Computed values

Crystal & Symmetry & System & Theory & Remark & Surface formation energy [J/m²] \\
\hline
Pt₂LaGe & Pnma, #62 & (100) facet, 11.4-Å-thick slab & optB88-vdW & doubtful: it includes the strain energy of another functional's geometry & 1.5 \\
Cu₃Si₂ & R3̄m, #166 & (101̄1) facet, 4.6-Å-thick slab & PET-OMat-S (machine-learned potential) & - & 1.0 \\
ordered Ga₀.₂Al₀.₈N & I4̄, #82 & (100) facet, 3.5-Å-thick slab & HSE06 hybrid DFT & - & 3.7 \\
double perovskite NiMnLa₂O₆ & P2₁/c, #14 & (010) facet, 5.4-Å-thick slab & DFT (PBEsol) & - & 1.2 \\